First-principles data

According to PBEsol, Pd₇Ge₄ (space group No. 44) has an average volume per atom of 15.1 Å3/atom.

According to optB88-vdW, SrCuNiP₂ (space group No. 22) (F222 atomic arrangement) has a D(E) averaged from about 0.4 eV below to about 0.4 eV above E_F of 0.338 states/eV per atom.

When unstrained SrNbO3 (cubic perovskite, Pm-3m) is measured, a = 4.023 Å. According to r2SCAN, cubic SrNbO₃ (-0.8% biaxial strain parallel to (111)) has a lattice parameter along the a axis of 4.028 Å, a calculated density of 5.806 g/cm³, a mean NN distance of 2.178 Å, a shortest center-to-vertex distance in the Sr coordination polyhedron of 2.833 Å, a longest Sr bond length in the first coordination shell of 2.864 Å and a strain perpendicular to the (111) plane of 0.844 %.

According to PBEsol, Y₂Ni₃ (space group No. 64) (at the lattice parameters of Sc₂Ni₃) has a D(E) averaged from about 0.2 eV below to about 0.2 eV above E_F of 0.553 states/eV per atom, a Hill shear modulus of 46.38 GPa, a polycrystalline Young's modulus (Hill) of 128.5 GPa, a Poisson's ratio (Voigt–Reuss–Hill average) of 0.386, an isotropic aggregate V_P of 5.571 km s⁻¹ and a S-wave velocity of the polycrystalline material of 2.405 km s⁻¹.

At the r2SCAN level, CoAu2Ni2 (space group I4mm) (remark: doubtful: it includes the strain energy of another functional's geometry) shows a heat of formation of 0.14 eV/atom.

According to r2SCAN+D3(BJ), Bi₄STe₅ (space group No. 8) has a hole effective mass (harmonic mean over directions) of 0.184 m_0.

At the PET-OMat-S+D3(BJ) (machine-learned potential) level, AgInTeS (space group No. 24) shows a heat of formation of -0.32 eV/atom.

At the r2SCAN level, Nb₃Ru₂Mo₂ (space group No. 166) shows a computed energy gap of 0.00 eV.

According to r2SCANh, MgAl₂GeO₆ (space group No. 164) (-2.4% biaxial strain parallel to (0001)) has a computed energy gap of 2.13 eV.

At the r2SCAN level, Ca₂TiRh₃ (space group No. 166) (+2.4% biaxial strain parallel to (11-20)) shows a lattice parameter along the a axis of 5.775 Å, a c lattice constant of 11.96 Å, a calculated density of 6.438 g/cm³, a mean NN distance of 2.712 Å, a shortest center-to-vertex distance in the Rh coordination polyhedron of 2.576 Å and a longest Rh bond length in the first coordination shell of 3.265 Å.

According to PET-OMat-S (machine-learned potential), CdSnSTe (space group No. 1) has a Hill shear modulus of 8.09 GPa, a polycrystalline Young's modulus (Hill) of 21.25 GPa, a frequency of the highest optical mode at Γ in the computed cell of 250.5 cm^-1, an E − E(P21/m ordering) of 3.686 meV atom⁻¹, a Poisson's ratio (Voigt–Reuss–Hill average) of 0.313 and an isotropic aggregate V_P of 2.260 km s⁻¹.

According to PBEsol, RaMgPH (space group No. 156) has an elastic stiffness coefficient c13 of 26.22 GPa, an elastic stiffness coefficient c33 of 44.11 GPa, an elastic stiffness coefficient c44 of 34.57 GPa, a Poisson's ratio (Voigt–Reuss–Hill average) of 0.241, an isotropic aggregate V_P of 3.855 km s⁻¹ and a S-wave velocity of the polycrystalline material of 2.252 km s⁻¹.

At the HSE06 level, IrPt₂Cu₃ (space group No. 47) shows an average volume per atom of 13.5 Å3/atom.

At the mBJ level, Ge₂N₂O (space group No. 36) (uniaxial [010] strain of -1%) shows a CBM effective mass of 0.39 m_0.

When AgGaO2 (β, cristobalite structure, Pna21) is measured, the band gap is 2.18 eV. At the MN12-SX level, α-AgGaO₂ shows a computed lowest direct band-gap energy E_dir of 3.665 eV.

At the PBE0 level, Sc2GeSe4 (space group Fd-3m) shows a computed energy gap of 1.89 eV.

According to r2SCAN, In₂Al₂P₃Sb (space group No. 160) (-1% biaxial strain parallel to (11-20)) has a D(E) averaged from about 0.2 eV below to about 0.2 eV above E_F of 0.042 states/eV per atom, a strain energy per atom of 2.116 meV atom⁻¹ and a ⟨σ_∥⟩ (tension positive) of -1.373 GPa.

According to PBEsol, Mn5FePt2Ni8 (space group P-1) (-1% biaxial strain in the (001) plane) has a lattice parameter along the a axis of 4.331 Å, a b-axis length of 6.674 Å, a c lattice constant of 6.809 Å, a calculated density of 10.67 g/cm³, a mean NN distance of 2.468 Å and a shortest center-to-vertex distance in the Ni coordination polyhedron of 2.451 Å.

According to MACE-MPA-0 (machine-learned potential), CaCuTe₂ (space group No. 123) has an average volume per atom of 27.6 Å3/atom.

According to rMS-RPBEl, Au₆InSn (space group No. 65) (remark: doubtful: it includes the strain energy of another functional's geometry) has an E − E(I4/mmm ordering) of 2.098 meV atom⁻¹.

At the r2SCAN+rVV10 level, Ta₃RhFe₂Al₃ (space group No. 189) (at the lattice parameters of Hf₃RhFe₂Al₃) shows a D(E) averaged from about 0.2 eV below to about 0.2 eV above E_F of 0.565 states/eV per atom, a spin polarization around the Fermi energy of -2.32 % and a largest on-site spin moment of 1.701 μB.

According to LDA, PbCdSe2 (space group P3m1) (at 8 GPa) (remark: doubtful) has a CBM effective mass of 0.73 m_0.

At the HSE12s level, Mg₂PtPd₃ (space group No. 65) (+1.5% biaxial strain parallel to (001)) shows an average volume per atom of 15.5 Å3/atom.

At the HSE06 level, Y5AgSe8 (space group I-4) (remark: doubtful) shows a hole effective mass (harmonic mean over directions) of 1.640 m_0.